alpha-quartz silicon(IV) oxide (P3221), B–Zr defect pair (B_Si–Zr_Si), charge 0, spin 1/2, about C1 symmetry, nucleus: Si with 4 O at 1.60 to 1.64 Å, 3.01 Å from the atom with the most spin; r2SCAN on HSE06 geometries (remark: the isotropic part lacks core polarization); Si-29 contact hyperfine constant 13.5 MHz; A_dip(²⁹Si) (A∥ = A_iso + 2A_dip) -0.65 MHz
diamond cubic elemental silicon, Au–Cr defect pair (Au_Si–Cr_i), charge -1, spin 2, about Cs symmetry, nucleus: Si with 4 Si at 2.36 Å, 6.08 Å from the atom with the most spin, mean of 2 alike; DD-PBE0 on HSE06 geometries (remark: sensitive to the k-mesh; the isotropic part lacks core polarization); Si-29 contact hyperfine constant 3.99 MHz; A_dip(²⁹Si) (A∥ = A_iso + 2A_dip) 0.61 MHz
4H-carborundum, interstitial Rh atom (Rh_i), 4H polytype, charge 0, spin 1/2, about C1 symmetry, nucleus: Si with 3 C at 1.84 to 1.99 Å and 1 Rh at 2.14 Å, 2.66 Å from the atom with the most spin; HSE06 hybrid DFT (remark: the isotropic part lacks core polarization); Si-29 contact hyperfine constant -21.8 MHz; A_dip(²⁹Si) (A∥ = A_iso + 2A_dip) -4.99 MHz
beta-Si3N4 (P63/m), interstitial Ir, charge 0, spin 1/2, about C1 symmetry, nucleus: Si with 4 N at 1.72 to 1.74 Å, 3.54 Å from the atom with the most spin; DD-PBE0 on HSE06 geometries (remark: the isotropic part lacks core polarization); Si-29 contact hyperfine constant 2.27 MHz; A_dip(²⁹Si) (A∥ = A_iso + 2A_dip) -1.02 MHz
hafnium(IV) silicate (I41/amd), B–vacancy defect pair (B_Si–V_O), charge 0, spin 1/2, about Cs symmetry, nucleus: Si with 4 O at 1.62 to 1.64 Å, 2.95 Å from the atom with the most spin; HSE06 hybrid DFT (remark: the isotropic part lacks core polarization); Si-29 contact hyperfine constant -34.2 MHz; A_dip(²⁹Si) (A∥ = A_iso + 2A_dip) -0.84 MHz
sinoite (disilicon dinitride oxide), Ni-on-Si substitution (Ni_Si), charge -1, spin 3/2, about C1 symmetry, nucleus: Si with 1 O at 1.63 Å and 3 N at 1.68 to 1.73 Å, 3.0 Å from the atom with the most spin; r2SCAN on HSE06 geometries (remark: the isotropic part lacks core polarization); Si-29 contact hyperfine constant 1.91 MHz; A_dip(²⁹Si) (A∥ = A_iso + 2A_dip) -0.40 MHz